First-principles data

## C16H15N3O6 (P1, triclinic)
r²SCAN+SOC results
spin splitting of the valence band: 0.00 meV
spin-orbit-induced spin splitting in the conduction band: 0.00 meV

## KNaTlF5 (C2/c, monoclinic)
r²SCAN+SOC results
spin splitting of the valence band: 0.00 meV
α (VB spin splitting): 0.00 eV Å
spin-orbit-induced spin splitting in the conduction band: 0.00 meV
conduction-band spin-splitting coefficient α: 0.00 eV Å

## Tl2HgBr2Cl2 (C2/m, monoclinic)
r²SCAN+SOC results
spin splitting of the valence band: 0.00 meV
α (VB spin splitting): 0.00 eV Å
spin-orbit-induced spin splitting in the conduction band: 0.00 meV
conduction-band spin-splitting coefficient α: 0.00 eV Å

## β-lead(II) orthovanadate
r²SCAN+SOC results
spin splitting of the valence band: 0.00 meV
α (VB spin splitting): 0.00 eV Å
spin-orbit-induced spin splitting in the conduction band: 0.00 meV
conduction-band spin-splitting coefficient α: 0.00 eV Å

## KBa2BiO5 (Immm, orthorhombic)
r²SCAN+SOC results
spin splitting of the valence band: 0.00 meV
α (VB spin splitting): 0.00 eV Å
spin-orbit-induced spin splitting in the conduction band: 0.00 meV
conduction-band spin-splitting coefficient α: 0.00 eV Å

## C10H10N4PtS4 (P-1, triclinic)
r²SCAN+SOC results
spin splitting of the valence band: 0.00 meV
α (VB spin splitting): 0.00 eV Å
spin-orbit-induced spin splitting in the conduction band: 0.00 meV
conduction-band spin-splitting coefficient α: 0.00 eV Å

## CsYSeS (P-3m1)
r²SCAN+SOC results
spin splitting of the valence band: 0.00 meV
α (VB spin splitting): 0.00 eV Å
spin-orbit-induced spin splitting in the conduction band: 0.00 meV
conduction-band spin-splitting coefficient α: 0.00 eV Å

## RbSiAsS4 (P21/m, monoclinic)
r²SCAN+SOC results
spin splitting of the valence band: 0.00 meV
α (VB spin splitting): 0.00 eV Å
spin-orbit-induced spin splitting in the conduction band: 0.00 meV
conduction-band spin-splitting coefficient α: 0.00 eV Å

## Cs2Tl3F5 (C2/m)
r²SCAN+SOC results
spin splitting of the valence band: 0.00 meV
α (VB spin splitting): 0.00 eV Å
spin-orbit-induced spin splitting in the conduction band: 0.00 meV
conduction-band spin-splitting coefficient α: 0.00 eV Å

## Y3ScS6 (P21/m)
r²SCAN+SOC results
spin splitting of the valence band: 0.00 meV
α (VB spin splitting): 0.00 eV Å
spin-orbit-induced spin splitting in the conduction band: 0.00 meV
conduction-band spin-splitting coefficient α: 0.00 eV Å

## Li3BaReN3 (R-3)
r²SCAN+SOC results
spin splitting of the valence band: 0.00 meV
α (VB spin splitting): 0.00 eV Å
spin-orbit-induced spin splitting in the conduction band: 0.00 meV
conduction-band spin-splitting coefficient α: 0.00 eV Å

## Sr3Ca3As4P2 (P-62m, hexagonal)
r²SCAN+SOC results
spin splitting of the valence band: 0.00 meV
spin-orbit-induced spin splitting in the conduction band: 0.00 meV

## C4H14Cl4N2Pd (P21/c, monoclinic)
r²SCAN+SOC results
spin splitting of the valence band: 0.00 meV
α (VB spin splitting): 0.00 eV Å
spin-orbit-induced spin splitting in the conduction band: 0.00 meV
conduction-band spin-splitting coefficient α: 0.00 eV Å

## RbAgYCl5 (C2/c, monoclinic)
r²SCAN+SOC results
spin splitting of the valence band: 0.00 meV
α (VB spin splitting): 0.00 eV Å
spin-orbit-induced spin splitting in the conduction band: 0.00 meV
conduction-band spin-splitting coefficient α: 0.00 eV Å

## HgAuSe (C2/m, monoclinic)
r²SCAN+SOC results
spin splitting of the valence band: 0.00 meV
α (VB spin splitting): 0.00 eV Å
spin-orbit-induced spin splitting in the conduction band: 0.00 meV
conduction-band spin-splitting coefficient α: 0.00 eV Å

## ordered Cs0.5Rb1.5S (P-4m2, tetragonal)
r²SCAN+SOC results
spin splitting of the valence band: 0.00 meV
α (VB spin splitting): 0.05 eV Å
spin-orbit-induced spin splitting in the conduction band: 0.00 meV

## Zn(NH3)CO3 (Pna21, orthorhombic)
r²SCAN+SOC results
spin splitting of the valence band: 0.00 meV
spin-orbit-induced spin splitting in the conduction band: 0.00 meV

## LaI2Cl (Cmcm)
r²SCAN+SOC results
spin splitting of the valence band: 0.00 meV
α (VB spin splitting): 0.00 eV Å
spin-orbit-induced spin splitting in the conduction band: 0.00 meV
conduction-band spin-splitting coefficient α: 0.00 eV Å

## anhydrous beryllium sulfate (I-4, tetragonal)
r²SCAN+SOC results
spin splitting of the valence band: 0.00 meV
spin-orbit-induced spin splitting in the conduction band: 0.00 meV

## Pb2SBr2 (Cmcm)
r²SCAN+SOC results
spin splitting of the valence band: 0.00 meV
α (VB spin splitting): 0.00 eV Å
spin-orbit-induced spin splitting in the conduction band: 0.00 meV
conduction-band spin-splitting coefficient α: 0.00 eV Å

## InAlS3 (Cmc21)
r²SCAN+SOC results
spin splitting of the valence band: 6 meV
spin-orbit-induced spin splitting in the conduction band: 0.00 meV

## LiYGe2O6 (C2/c)
r²SCAN+SOC results
spin splitting of the valence band: 0.00 meV
α (VB spin splitting): 0.00 eV Å
spin-orbit-induced spin splitting in the conduction band: 0.00 meV
conduction-band spin-splitting coefficient α: 0.00 eV Å

## C15H11ClO2 (P21, monoclinic)
r²SCAN+SOC results
spin splitting of the valence band: 0.00 meV
spin-orbit-induced spin splitting in the conduction band: 0.00 meV

## C30H35N3O4 (P1, triclinic)
r²SCAN+SOC results
spin splitting of the valence band: 0.00 meV
spin-orbit-induced spin splitting in the conduction band: 0.00 meV

## C15H17NO5S2 (P21)
r²SCAN+SOC results
spin splitting of the valence band: 0.00 meV
spin-orbit-induced spin splitting in the conduction band: 0.00 meV

## BaSr5O6 (C2/m, monoclinic)
r²SCAN+SOC results
spin splitting of the valence band: 0.00 meV
α (VB spin splitting): 0.00 eV Å
spin-orbit-induced spin splitting in the conduction band: 0.00 meV
conduction-band spin-splitting coefficient α: 0.00 eV Å

## chalcopyrite beryllium silicon nitride
r²SCAN+SOC results
spin splitting of the valence band: 0.00 meV
spin-orbit-induced spin splitting in the conduction band: 0.00 meV

## TlBiP2S6 (P21, monoclinic)
r²SCAN+SOC results
spin splitting of the valence band: 0.00 meV
spin-orbit-induced spin splitting in the conduction band: 260 meV
conduction-band spin-splitting coefficient α: 1.3 eV Å

## Na2Pb3Br8 (C2/m)
r²SCAN+SOC results
spin splitting of the valence band: 0.00 meV
α (VB spin splitting): 0.00 eV Å
spin-orbit-induced spin splitting in the conduction band: 0.00 meV
conduction-band spin-splitting coefficient α: 0.00 eV Å

## C17H19Co (P21, monoclinic)
r²SCAN+SOC results
spin splitting of the valence band: 3 meV
spin-orbit-induced spin splitting in the conduction band: 2 meV

## Bi2Ti2O7 (C2/m)
r²SCAN+SOC results
spin splitting of the valence band: 0.00 meV
α (VB spin splitting): 0.00 eV Å
spin-orbit-induced spin splitting in the conduction band: 0.00 meV
conduction-band spin-splitting coefficient α: 0.00 eV Å

## Sr2Sb2O2S3 (C2/m, monoclinic)
r²SCAN+SOC results
spin splitting of the valence band: 0.00 meV
α (VB spin splitting): 0.00 eV Å
spin-orbit-induced spin splitting in the conduction band: 0.00 meV
conduction-band spin-splitting coefficient α: 0.00 eV Å